Simulation summary

When the (101) face of MgNb2Rh3 in P4/mmm, No. 123 (slab thickness = 11.2 Å) is calculated with vdW-DF3-opt2, the average DOS within approximately ±0.2 eV of the Fermi level is 0.771 states/eV per atom.

When the (110) face of AuTi4Zn in P4/mmm, No. 123 (slab thickness = 4.2 Å) is calculated with HSE06, the average DOS within approximately ±0.2 eV of the Fermi level is 0.991 states/eV per atom.

We ran WC on the (001) face of NiPSc in Pnma, No. 62 (slab thickness = 10.5 Å) and found that its average DOS within approximately ±0.2 eV of the Fermi level is 0.544 states/eV per atom.

We ran LDA on the (010) face of AsAuTe in Cm, No. 8 (slab thickness = 4.0 Å) and found that its average DOS within approximately ±0.2 eV of the Fermi level is 0.465 states/eV per atom.

We ran WC on a film with its surfaces parallel to the (100) planes of HfMgZn (~8 Å thick, outermost Mg replaced by Cd) and found that its average DOS within approximately ±0.2 eV of the Fermi level is 0.723 states/eV per atom.

We ran BEEF-vdW on a film with its surfaces parallel to the (10-10) planes of Ag2CaIn (ca. 8 Å thick, in the ordered crystal's own setting, outermost Ag sites occupied by Cd) and found that its average DOS within approximately ±0.2 eV of the Fermi level is 0.517 states/eV per atom.

When the (110) surface of Ni8Sb in I4/mmm (10.6 Å film) is calculated with PBEsol, the average DOS within approximately ±0.2 eV of the Fermi level is 1.572 states/eV per atom, the spin polarization near EF is -48.68 % and the maximum local spin moment is 0.371 μ_B.

When AlGa2Ta in I4/mmm, No. 139 is calculated with optB88-vdW, the average DOS within approximately ±0.2 eV of the Fermi level is 0.193 states/eV per atom and the mean Fermi velocity ⟨vF⟩ is 3.546 10⁵ m/s.